crystal	symmetry	theory	result
ZnGa3	Pm-3m	r²SCAN	interband ε2 (0.5 eV) 83; interband ε2 (0.75 eV) 92; interband ε2 (1 eV) 107; interband ε2 (1.25 eV) 103; interband ε2 (1.5 eV) 42; interband ε2 (2 eV) 14
Zr₅Sn	No. 189	r²SCAN	interband ε2 (0.5 eV) 48; interband ε2 (0.75 eV) 50; interband ε2 (1 eV) 48; interband ε2 (1.25 eV) 40; interband ε2 (1.5 eV) 31; interband ε2 (2 eV) 28
SrIr2Si2	P4/nmm	r²SCAN	interband ε2 (3 eV) 11; interband ε2 (5 eV) 5.3
Ti₂In	No. 139	r²SCAN	interband ε2 (3 eV) 15; interband ε2 (5 eV) 9.0
La₄TiN₅	No. 79	r²SCAN	interband ε2 (0.5 eV) 13; interband ε2 (0.75 eV) 4.0; interband ε2 (1 eV) 1.3; interband ε2 (1.25 eV) 1.9; interband ε2 (1.5 eV) 2.5; interband ε2 (2 eV) 2.6
V₁₂P₇	No. 174	r²SCAN	interband ε2 (0.5 eV) 85; interband ε2 (0.75 eV) 76; interband ε2 (1 eV) 54; interband ε2 (1.25 eV) 44; interband ε2 (1.5 eV) 37; interband ε2 (2 eV) 28
BaGaGe	P-6m2	r²SCAN	interband ε2 (3 eV) 11; interband ε2 (5 eV) 7.5
Cu₆Zn₈Ge	No. 148	r²SCAN	interband ε2 (3 eV) 12; interband ε2 (5 eV) 5.6
Cu₂NiSn	No. 123	r²SCAN	interband ε2 (3 eV) 9.5; interband ε2 (5 eV) 8.2
Co₂CuAl₃	No. 123	r²SCAN	interband ε2 (0.5 eV) 56; interband ε2 (0.75 eV) 45; interband ε2 (1 eV) 38; interband ε2 (1.25 eV) 27; interband ε2 (1.5 eV) 22; interband ε2 (2 eV) 12
CaAl	No. 63	r²SCAN	interband ε2 (3 eV) 6.3; interband ε2 (5 eV) 5.2
Ni2RhAl3	P4/mmm	r²SCAN	interband ε2 (0.5 eV) 41; interband ε2 (0.75 eV) 32; interband ε2 (1 eV) 22; interband ε2 (1.25 eV) 23; interband ε2 (1.5 eV) 13; interband ε2 (2 eV) 8.4